Calculated properties

NbZrBa2O6 [#225], Nb-site Fe (FeNb), site fraction 1/4
functional: DFT-LDA
remark: doubtful
electronic DOS in a window of about ±0.4 eV centered on the Fermi energy: 0.195 states/eV per atom

NiCuAl [P3m1], (11-20) surface, 6.6 Å film
functional: DFT (PBEsol)
work function: 4.51 eV

CrB-type ScSi [Cmcm]
functional: DFT (PBEsol)
electronic DOS in a window of about ±0.2 eV centered on the Fermi energy: 0.519 states/eV per atom
Fermi-surface average of vF: 4.313 10⁵ m/s

Al2YLaO6 [#155], La-site Hf (HfLa), site fraction 1/4
functional: DFT (PBE)
a: 5.334 angstrom
c lattice constant: 12.94 angstrom
⟨d⟩ from the doped site to its 3 NNs: 2.172 angstrom
volume change per atom: -1.533 %

scheelite-type CaSeO4
functional: DFT (PBEsol)
a: 5.054 angstrom
c lattice constant: 11.59 angstrom
observed: a = 5.047, c = 11.664 Å (tetragonal)

Ta2HfC3 [#164], neutral missing Ta atom (VTa) (site 1 of 3), 48-atom supercell, elemental reference states
functional: DFT-LDA
remark: doubtful: it includes the strain energy of another functional's geometry
formation enthalpy: 6.36 eV

TaP [#109], (110) surface, 8.3 Å slab
functional: PET-OMAD-S (machine-learned potential)
γ_surf: 2.55 J m-2

Ge2Si3 [#12], Ge-site In (InGe) (next to 1 Ge and 3 Si), site fraction 1/12
functional: DFT (PBEsol)
remark: doubtful
substitutional energy: 0.93 eV

Bi2In2Ni3 [#12], (010) surface, 10.4 Å slab
functional: r2SCAN meta-GGA
γ_surf: 0.92 J m-2

SnMoS4 [Pmmn], sheet, 2 layers
functional: DFT (PBE)
calculated bandgap: 0.00 eV

SnGe [#186], (10-10) surface, hydrogen-terminated film, 11.1 Å thick
functional: r2SCAN meta-GGA
E_vac − E_VBM: 4.48 eV

Se [#55]
functional: DFT-LDA
electronic DOS in a window of about ±0.2 eV centered on the Fermi energy: 0.499 states/eV per atom

Sn3ZrAsTe7 [#166], intermediate pair
functional: r2SCAN meta-GGA
remark: doubtful: it includes the strain energy of another functional's geometry
defect–defect interaction energy (negative if attractive): 0.020 eV

α-Pt2Si, neutral missing Si atom (VSi), 24-atom host supercell
functional: DFT (PBE)
mean outward displacement of first-shell atoms from the defect site: -0.035 angstrom
largest displacement magnitude among host-lattice atoms: 0.035 angstrom

CaMgCl4 [#10], nanosheet, 2-layer
functional: DFT-LDA
E_vac − E_VBM: 8.25 eV

HfTe2 [#186]
functional: PBE+D3(BJ)
ΔHf: -0.80 eV per atom